According to r2SCAN+U, Ba2CuF14MgNi2 (space group P-1, No. 2) has an E_form of -2.90 eV/atom.
At the r²SCAN level, ScRh3 (space group I4/mmm) shows an energy width ΔE of the hyperbolic window of 0.00 eV and an average interband contribution to Im(ε) in the 800–2500 nm range of 70.
According to r²SCAN, IrLa2Rh3Sn4 (space group P-4m2, No. 115) has a C11 of 169 GPa, a C12 of 85.9 GPa, a C13 of 109 GPa, a C33 of 167 GPa, a C44 of 35.3 GPa and a C66 of 35.8 GPa.
According to HSE06, PoRbS3 (space group P-1, No. 2) has a calculated minimum direct energy gap of 1.67 eV, a calculated band-gap energy (incl. SOC) of 1.40 eV and a calculated E_g^dir (with SOC) of 1.47 eV.
According to r2SCAN+rVV10, Ca3Cl12Tl5 (space group P-62m, No. 189) has a total DOS at the Fermi energy calculated with SOC of 0.26 per eV per atom.
At the r2SCAN shifted to the HSE06 gap level, wurtz-kesterite CoLi2S4Sn shows a refractive index n for 589 nm light polarised normal to (001) of 2.23, a refractive index at 589 nm for light polarized at 4° to a of 2.26 and a principal refractive index at 589 nm (4° from b) of 2.27.
At the r²SCAN level, F5MgTl (space group C2/c, No. 15) shows a mean atomic volume of 13.9 Å³ per atom.
According to r²SCAN, AuIn4PtSr2 (space group Amm2, No. 38) has a mean atomic volume of 25.2 Å³ per atom.
According to r²SCAN, AgSi3Sr (space group I4mm, No. 107) has a DOS at E_F of 0.23 per eV per atom.
At the r2SCAN+rVV10 level, AuLa2Te5Y (space group Cmc21, No. 36) shows an electron band mass of 0.48 m0.
At the r2SCAN+rVV10 level, BaSnSb2 (space group I4/mcm) shows a mean energy of the filled antimony 5s states measured from the Fermi level of -8.81 eV, a Sb 5p electron count per atom (filled states) of 3.9 and a mean energy of the filled antimony 5p states measured from the Fermi level of -2.05 eV.
At the r²SCAN level, Ag6Ga5Zn (space group C2/m, No. 12) shows a color coordinate L* of 92, an a* of 0.00, a yellowness (b*) of 1 and a C* value in CIELAB color space of 1.
At the r²SCAN level, GaLiNi (space group P63/mmc, No. 194) shows a calculated energy band gap of 0.00 eV.
According to r2SCAN+U+rVV10 shifted to the HSE06 gap, KAgMnI4 (space group I-4) has an ordinary-ray index of refraction at a wavelength of 589 nm of 2.08 and a real part of the refractive index for E ∥ c at 589 nm of 1.94.
At the r2SCAN+rVV10 level, C7H7IO2 (space group P21) shows a G of 5.6 GPa, a Young's modulus of 14.2 GPa, a Poisson's ratio σ of 0.27, a volumetric mass density of 2.28 g/cm3, a modulus of hydrostatic compression of 9.7 GPa and an A_U of 2.4.
According to r2SCAN+rVV10, As2PSn4 (space group I-42m, No. 121) has a reflectivity at 450 nm of 49 %, a reflectivity at 550 nm of 45 %, a reflectivity at 633 nm of 50 % and a reflectivity at 650 nm of 51 %.
At the r2SCAN shifted to the HSE06 gap level, Fr2AgF6 (space group I4/mmm) shows a calculated absorption threshold measured from the band-gap energy of 0.02 eV, a photon energy at which the direct absorption coefficient reaches 10 μm⁻¹ of 4.05 eV, an α_direct at λ = 589 nm of 1.9 per μm and an ideal solar conversion efficiency of a 0.5 micron thick PV cell without phonon-assisted absorption of 6.9 %.
According to HSE06, C6H6B2O4F2 (space group P-1) has a calculated energy band gap of 3.84 eV.
At the r²SCAN level, ordered TiNi2Ga0.5Al0.5 (space group P-3m1, No. 164) shows a mean atomic volume of 13.0 Å³ per atom.
According to r2SCAN+U, Zn2WMoO6 (space group P21/c) has a local magnetic moment on W of 0.50 Bohr magnetons and a local magnetic moment on Mo of 1.74 Bohr magnetons.
At the r²SCAN level, CuNiSn2 (space group Pmma, No. 51) shows a C_abs/V of a small sphere in water (400–700 nm) of 15 μm²/μm³ and a C_abs/V of a small sphere in water (700–1350 nm) of 3.8 μm²/μm³.
According to r2SCAN+rVV10, FeGa2S4 (space group P-3m1) has an ab-plane hole mass of 5.3 m0 and a hole mass parallel to the c-axis of 9.4 m0.
At the r2SCAN+rVV10 level, frolovite (B2CaH8O8) shows a Pugh's ratio B/G of 1.75, a speed of longitudinal sound waves of 6.22 km/s, a transverse speed of sound of 3.54 km/s, a mean sound speed of 3.94 km/s, a Debye temperature T_D of 599 K and a κ_min of 1.9 W/m-K.
According to r²SCAN, B2CFe2NY2 (space group P4mm, No. 99) has a ρλ figure of merit along the worst transport axis of 125 ×10⁻¹⁶ Ω m².
At the r²SCAN level, AgNiCo4S8 (space group F-43m) shows an E_form of -0.46 eV/atom.
At the r2SCAN+U level, Ce2Cl5F2 (space group Cmmm, No. 65) shows a depth of the opposite-spin VBM below the overall VBM of 0.62 eV and an energy separation between the spin-up and spin-down conduction band minima of 1.57 eV.
At the r²SCAN level, Ti4VN4 (space group I4/m) shows a DOS at E_F of 0.35 per eV per atom.
According to r²SCAN, Y2Ni4InSi3 (space group P-4m2) has a color coordinate L* of 74, an a* of 2, a yellowness (b*) of 4 and a C* value in CIELAB color space of 5.
According to r²SCAN, AuInO2 (space group R-3m, No. 166) has a band-gap shift per unit pressure of 9.7 meV/GPa, a calculated change in band gap per unit volumetric strain of -1.28 eV, a calculated derivative of the smallest direct gap with respect to ln V of -3.48 eV and a modulus of hydrostatic compression of 132 GPa.
At the r²SCAN level, Ag2K2S4U (space group C2/m, No. 12) shows an electron band mass of 3.60 m0.
At the HSE06 level, H2HfO4Rb2 (space group C2/m, No. 12) shows a calculated minimum direct energy gap of 5.59 eV, a calculated band-gap energy (incl. SOC) of 5.49 eV and a calculated E_g^dir (with SOC) of 5.57 eV.
At the r2SCAN+rVV10 level, K3La2ScTe6 (space group C2/m, No. 12) shows a mean Bader effective charge Q_B of K of 0.79 e, a mean Bader effective charge Q_B of La of 1.75 e, a mean Bader effective charge Q_B of Sc of 1.74 e and a mean Bader effective charge Q_B of Te of -1.27 e.